Task: estimate the PET-OMat-S (machine-learned potential) result for HfNb3Pd3Ti3Zr2 in Cmm2.
Answer: formation energy per atom -0.33 eV atom⁻¹

Task: estimate the SCAN result for AuCuSnZr in Pmmm.
Answer: formation energy per atom -0.42 eV atom⁻¹

Q: What does hybrid DFT (HSE06) give for BiMn2 in P4/nmm (remark: not the ground state; doubtful)?
A: The formation energy per atom is 0.00 eV atom⁻¹.

Task: estimate the HSE06+D3(BJ) result for AlSe in Fm-3m.
Answer: formation energy per atom -0.49 eV atom⁻¹

Q: What does DFT (LDA) give for La6P2SSe3 in C2 (remark: doubtful: it includes the strain energy of another functional's geometry)?
A: The formation energy per atom is -1.96 eV atom⁻¹.

Task: estimate the PET-OMat-S (machine-learned potential) result for Cu2GePY in I4mm.
Answer: formation energy per atom -0.58 eV atom⁻¹

Task: estimate the PET-OMat-S (machine-learned potential) result for AuCa2N in R-3m.
Answer: formation energy per atom -0.82 eV atom⁻¹

Task: estimate the DFT (r2SCAN) result for Sc3In3TiSe8 in R-3m.
Answer: formation energy per atom -1.35 eV atom⁻¹